Computed values

1. BeGeF$_{6}$ [R$\bar{3}$, No. 148]: DFT-r2SCAN formation energy -2.86 eV atom⁻¹
2. TiSeCl [Pmmn]: DFT-r2SCAN spectral width of the transparent region above the lowest plasmon frequency 0.00 eV, width of the hyperbolic energy window 1.22 eV, C* (CIE L*C*h) 9, CIELAB lightness 60, color coordinate a* -7, b* 6